| compound | symmetry | functional | remark | energy of formation [eV per atom] |
|---|---|---|---|---|
| In4Ga4SSe7 | No. 156 | DFT (LDA) | - | -0.52 |
| ordered Ta0.5Nb0.5C | No. 166 | DFT (PBEsol) | - | -0.66 |
| AlInGa2As4 | No. 6 | PET-MAD-S 1.6 (machine-learned potential) | - | -0.44 |
| Ga3AsSb2 | No. 36 | vdW-DF-cx | doubtful: it includes the strain energy of another functional's geometry | -0.14 |
| In5GaTe3Se3 | No. 8 | DFT (r2SCAN) | doubtful: it includes the strain energy of another functional's geometry | -0.56 |
| Al4PBi2Sb | No. 121 | DFT (PBEsol) | - | -0.08 |
| 3R-NbSe2 | No. 160 | PET-MAD-S 1.6 (machine-learned potential) | doubtful: it includes the strain energy of another functional's geometry | -0.96 |
| NbW4 | R-3m | PW91 | doubtful: it includes the strain energy of another functional's geometry | -0.06 |
| Ca2SbCl | P3m1 | DFT (PBEsol) | - | -1.48 |
| TaWCo4 | No. 187 | PET-OMat-S (machine-learned potential) | - | -0.11 |
| PtNiSi2 | P4mm | DFT (PBE) | doubtful: it includes the strain energy of another functional's geometry | -0.43 |
| ordered GaP0.5As0.5 | No. 26 | vdW-DF | - | -0.38 |